Simulation summary

When InN:Si (P63mc, [Si] = 2.0×10²¹ cm⁻³, 6.25% of In sites) (periodically repeated neutral dopants, lattice constants fixed at the undoped r2SCAN values, no SOC) is calculated with LAK on r²SCAN geometries (remark: not checked against measurements), the Fermi level above the conduction band edge (undoped host with as many electrons in jellium) is 2.031 eV. We ran r2SCAN on Si3Ge (P-4m2) doped with bismuth to 3.8×10²⁰ cm⁻³ (3.12% of the germanium sites) (ordered-alloy model without spin-orbit coupling, periodic arrangement of neutral dopant atoms, undoped bulk r2SCAN cell dimensions) (remark: not checked against measurements) and found that its Fermi level above the conduction band edge (undoped host with as many electrons in rigid bands) is 0.299 eV and its density of states at the Fermi level (undoped host with as many electrons in rigid bands) is 3.1e+21 per eV per cm³. When Se-doped cubic BN (F-43m) with 1.56% of the N sites substituted (1.3×10²¹ cm⁻³) (periodically repeated neutral dopants, lattice constants fixed at the undoped r2SCAN values, no SOC) is calculated with HSE06 on r²SCAN geometries (remark: not checked against measurements), the Fermi level above the conduction band edge (undoped host with as many electrons in rigid bands) is 0.494 eV and the density of states at the Fermi level (undoped host with as many electrons in rigid bands) is 4.2e+21 per eV per cm³. We ran r2SCAN on AlSb (F-43m) with 6.25% of the Sb atoms replaced by Te (1.1×10²¹ cm⁻³) (periodic dopant array, charge state q = 0, cell fixed to the undoped r2SCAN+rVV10 lattice, no SOC) (remark: not checked against measurements; the sampled k-points may miss some valleys) and found that its Fermi level above the conduction band edge (undoped host with as many electrons in jellium) is 0.276 eV. When InAs (F-43m) with Hf on 3.12% of the In sites (5.6×10²⁰ cm⁻³) (periodic array of neutral dopants, at the undoped r2SCAN+rVV10 lattice, no spin-orbit coupling) is calculated with r2SCAN (remark: not checked against measurements; dopant states pin the Fermi level, so the carrier count is an estimate), the Fermi level above the conduction band edge (undoped host with as many electrons in rigid bands) is 1.231 eV and the density of states at the Fermi level (undoped host with as many electrons in rigid bands) is 2.2e+21 per eV per cm³. When Al:CdSe in the wurtzite (P6₃mc) structure at [Al] = 2.4×10²⁰ cm⁻³, i.e. 1.39% of the Cd sites (periodic dopant array, charge state q = 0, cell fixed to the undoped r2SCAN+rVV10 lattice, no SOC) is calculated with LAK on r²SCAN geometries (remark: not checked against measurements), the Fermi level above the conduction band edge is 0.735 eV. We ran r²SCAN on r²SCAN+rVV10 geometries on I-doped 2H-MoSe2 (P63/mmc) with 2.08% of Se sites substituted (6.7×10²⁰ cm⁻³) (neutral dopants periodically arranged in the layered bulk, cell fixed to the undoped r2SCAN+rVV10 one, spin-orbit interaction omitted) (remark: not checked against measurements) and found that its Fermi level above the conduction band edge (undoped host with as many electrons in rigid bands) is 0.132 eV and its density of states at the Fermi level (undoped host with as many electrons in rigid bands) is 8.1e+21 per eV per cm³. When Sn-substituted InSb (F-43m, 6.25% Sn occupancy on the In site, 9.0×10²⁰ cm⁻³) (periodic dopant array, charge state q = 0, cell fixed to the undoped r2SCAN+rVV10 lattice, no SOC) is calculated with r2SCAN (remark: not checked against measurements), the Fermi level above the conduction band edge (undoped host with as many electrons in rigid bands) is 1.082 eV and the density of states at the Fermi level (undoped host with as many electrons in rigid bands) is 4.1e+21 per eV per cm³. We ran HSE06 on r²SCAN geometries on α-Ga2O3:Si (R-3c) with Si_Ga on 6.25% of Ga sites, 2.6×10²¹ cm⁻³ (periodically repeated neutral dopants, lattice constants fixed at the undoped r2SCAN values, no SOC) (remark: not checked against measurements) and found that its Fermi level above the conduction band edge (undoped host with as many electrons in rigid bands) is 1.841 eV and its density of states at the Fermi level (undoped host with as many electrons in rigid bands) is 2.9e+21 per eV per cm³. We ran LAK on r²SCAN geometries on wurtzite-structure CdS (P6₃mc) with an Al concentration of 1.2×10²¹ cm⁻³, i.e. 6.25% of the Cd replaced (periodic dopant array, charge state q = 0, cell fixed to the undoped r2SCAN+rVV10 lattice, no SOC) (remark: not checked against measurements) and found that its Fermi level above the conduction band edge (undoped host with as many electrons in rigid bands) is 1.285 eV and its density of states at the Fermi level (undoped host with as many electrons in rigid bands) is 2.3e+21 per eV per cm³. When InGaZnO4 (R3m) with Ge on 11.1% of the Zn sites (1.4×10²¹ cm⁻³) (crystal with Ga and Zn in separate layers, periodic array of neutral dopants, at the undoped r2SCAN lattice, site symmetry m, no spin-orbit coupling) is calculated with LAK on r²SCAN geometries (remark: not checked against measurements), the Fermi level above the conduction band edge is 1.838 eV. When BP (F-43m) with Si on 6.25% of the B sites (2.7×10²¹ cm⁻³) (periodic array of neutral dopants, at the undoped r2SCAN lattice, no spin-orbit coupling) is calculated with r2SCAN (remark: not checked against measurements), the Fermi level above the conduction band edge (undoped host with as many electrons in jellium) is 0.469 eV.